First-principles data

Within LAK, wurtzite CdSe (P63mc) (+3% uniaxial strain along [0001], other dimensions held) is found to have a strain energy of 6.874 meV/atom and an applied uniaxial stress (σ > 0 for tension) of 2.386 GPa.
tetragonal PTO (No. 99) (biaxial ε$_{∥}$ = +2.4%, (100) plane) was studied in PET-MAD-S 1.6 (machine-learned potential), where its strain energy equals 5.290 meV/atom and its mean in-plane stress (negative in compression) equals 2.558 GPa.
HfWO$_{4}$ (No. 123) (-0.75% axial strain in the [001] direction) was studied in MACE-MPA-0 (machine-learned potential), where its strain energy equals 0.930 meV/atom and its applied uniaxial stress (σ > 0 for tension) equals -3.685 GPa.
AuCu$_{3}$Sn$_{4}$ (No. 10) (-1.5% axial strain in the [100] direction) was studied in SevenNet-l3i5 (machine-learned potential), where its strain energy equals 1.172 meV/atom and its applied uniaxial stress (σ > 0 for tension) equals -1.234 GPa.
Within MACE-MPA-0 (machine-learned potential), Hf$_{6}$ZrTaN$_{8}$ (No. 42) (biaxial ε$_{∥}$ = +2%, (100) plane) is found to have a strain energy of 15.08 meV/atom and a mean in-plane stress (negative in compression) of 10.03 GPa.
ordered Sn$_{0.25}$Ge$_{0.375}$Si$_{0.375}$ (No. 8) (+2% axial strain in the [100] direction) was studied in GFN1-xTB (tight binding), where its strain energy equals 3.138 meV/atom and its applied uniaxial stress (σ > 0 for tension) equals 1.956 GPa.
NiWMo$_{2}$ (No. 35) (-0.8% axial strain in the [100] direction) was studied in PET-OMAD-S (machine-learned potential), where its strain energy equals 0.610 meV/atom and its applied uniaxial stress (σ > 0 for tension) equals -1.720 GPa.
WTiO4 (Cmmm) (+2.25% uniaxial strain along [001]) was studied in PBE+U (remark: doubtful: it includes the strain energy of another functional's geometry), where its strain energy equals -9.297 meV/atom.